Calculated properties

| Compound | Case | Method | Remark | Minimum log10 ratio of the uptake rate on Cu(111) to that on ZrO2 at 150 °C | Minimum log10 ratio of the uptake rate on Cu(111) to that on ZrO2 at 250 °C | Minimum log10 ratio of the uptake rate on Cu(111) to that on ZrO2 at 350 °C | Upper limit of the common logarithm of the uptake rate on Cu(111) divided by that on ZrO2, 150 °C | Upper limit of the common logarithm of the uptake rate on Cu(111) divided by that on ZrO2, 250 °C | Upper limit of the common logarithm of the uptake rate on Cu(111) divided by that on ZrO2, 350 °C |
|---|---|---|---|---|---|---|---|---|---|
| bare Cu(111) versus hydroxylated monoclinic ZrO2(-111), with 4.5 bridging OH per nm² | initial uptake of HfCl4 after the inhibitor trimethoxy(propyl)silane (100 Pa; a layer with a one-molecule gap in each cell wherever it stays), precursor partial pressure 10 Pa | transition-state theory on r2SCAN+rVV10 (no better than guessing on published processes) | this method missed its lab check on sticking probabilities; first steps on ideal surfaces, not a film's selectivity; the limits are for a further step that takes 1 s or no time; this approach missed its lab check on selectivity; uptake on ZrO2 is rough | -3.0 | -5.5 | -7.2 | 0.0 | 0.0 | 0.0 |